First-principles data

When the fluorine–molybdenum neutral-atom pair in isolation (energies in the center-of-mass system, collision at zero impact parameter, lowest state found) is calculated with scalar-relativistic ωB97M-V (remark: not checked against measurements), the minimum internuclear distance at a collision energy of 1 eV is 1.434 Å, the minimum internuclear distance at a collision energy of 3 eV is 1.384 Å, the minimum internuclear distance at a collision energy of 10 eV is 1.253 Å, the minimum internuclear distance at a collision energy of 30 eV is 1.077 Å, the minimum internuclear distance at a collision energy of 100 eV is 0.850 Å and the minimum internuclear distance at a collision energy of 300 eV is 0.658 Å. When the transition state of the gas-phase oxidative addition Rh(acac)(cod) + H2 → RhH2(acac)(cod) (singlet path; acac: acetylacetonate, cod: 1,5-cyclooctadiene) is calculated with ωB97X-D3(BJ), the imaginary frequency magnitude is 856 1/cm and the q_Hirshfeld (first reactant fragment) is 0.07 e.